Calculations on the (010) surface of Hf2Si3S in Cmcm (slab: large) with BEEF-vdW, on RPBE's structures yield an adsorption energy ΔE_O calculated with the BEEF-vdW functional of 0.96 eV. With HSE, we obtain for Pr2Ti2O7 in Fd-3m (remark: 4f levels left out) a computed band gap E$_{g}$ of 4.49 eV. Calculations on Zn2SiO4 in I-42d with the study of doping limits (r2SCAN+rVV10, against HSE06's band edges) yield a VBM-referenced Fermi energy at the hole-doping limit of 1.01 eV and an n-type doping limit below the conduction band minimum of -0.51 eV. Calculations on a neutral Sn monovacancy (V$_{Sn}$) in La$_{4}$RhSn$_{4}$ in No. 12 (Sn-rich) with r²SCAN yield an E$_{f}$ of 1.96 eV. Calculations on LaAcO$_{2}$Te in No. 63 with HSE yield a computed direct gap E$_{g}$^dir of 3.07 eV and a density ρ of 7.45 g/cm³. Calculations on BaAgPoF in No. 129 with r2SCAN+rVV10 yield an E$_{form}$ of -2.08 eV per atom. With r²SCAN, we obtain for Ni$_{24}$Zn$_{8}$N$_{7}$ in No. 221 a bulk modulus of 211 GPa. Calculations on PbLu$_{15}$Ti$_{16}$O$_{56}$ in No. 8 with r²SCAN yield an average volume per atom of 11.6 Å3/atom. Calculations on CuW$_{2}$O$_{6}$ in No. 155 with r²SCAN yield a density ρ of 8.43 g/cm³, an energy above the convex hull of competing phases of 119 meV/atom, a cohesive energy per atom of 6.03 eV per atom and an electronic DOS g(E$_{F}$) of 0.20 per eV per atom. Calculations on RbHf$_{2}$SbS$_{6}$ in No. 12 with r²SCAN yield an average volume per atom of 30.0 Å3/atom. With r2SCAN+rVV10, we obtain for KThCuPo$_{3}$ in No. 63 an average volume per atom of 34.5 Å3/atom. With r2SCAN+rVV10, we obtain for Mg$_{2}$InVN$_{4}$ in No. 121 a magnetic moment of 0.00 μ_B/atom. Calculations on a Sr$_{2}$Ni$_{2}$GeP(201) slab in No. 4 (no spin) with r²SCAN yield a work function φ of 3.42 eV. Calculations on InPO$_{4}$ in No. 62 (carriers: electrons) with HSE06 with spin-orbit coupling where it matters, at 300 K yield a m*$_{DOS}$,e (HSE06) of 0.42 mₑ. With r²SCAN, we obtain for a PtAl$_{3}$(130) slab in No. 63 a work function φ of 4.37 eV. Calculations on CrTe$_{2}$ in No. 156 with r2SCAN+rVV10 yield a ferromagnetic stabilization energy relative to the lowest competing magnetic order of -13 meV per magnetic atom. Calculations on a Tl$_{3}$In$_{2}$AlSe$_{6}$(110) slab in No. 140 with r2SCAN+rVV10 yield a surface energy γ of 0.29 J/m2. Calculations on CuReO4 in I-4 with r2SCAN+U+rVV10 yield a magnetic moment of 0.00 μ_B/atom. With HSE06 with spin-orbit coupling, we obtain for Cu$_{2}$In$_{2}$Se$_{3}$S in No. 5 a HSE06 direct–fundamental gap difference including SOC of 0.00 eV and a HSE06 band gap reduction due to spin-orbit coupling of 0.06 eV. With r²SCAN, we obtain for SrSnF6 in R-3 an average volume per atom of 19.9 Å3/atom. Calculations on ScZr5C6 in C2/m with r²SCAN yield a bulk modulus of 217 GPa. With r²SCAN, we obtain for a Cs$_{4}$Rb$_{8}$Cu$_{12}$V$_{7}$SbO$_{32}$(10$\bar{1}$1) slab in No. 160 a surface energy γ of 0.35 J/m2. With r²SCAN, we obtain for a TaRe$_{24}$Al$_{4}$(110) slab in No. 217 a work function φ of 4.96 eV. Calculations on Ba10CuB5N12 in P4_2/m, tetragonal with r²SCAN yield an average volume per atom of 19.8 Å3/atom.